CaLu2Ru (P4/mmm, #123), fixed CaY2Ru cell by PBEsol → density of states N(E) averaged over approximately E_F ± 0.2 eV 0.683 states/eV per atom, direction-averaged Drude plasma frequency 3.319 eV, in-plane Drude plasma frequency 2.890 eV, c-axis Drude plasma frequency 4.043 eV, direction-averaged resistivity scaling figure of merit (ρ_0λ) 21.60 10⁻¹⁶ Ω m², basal-plane ρλ 26.47 10⁻¹⁶ Ω m²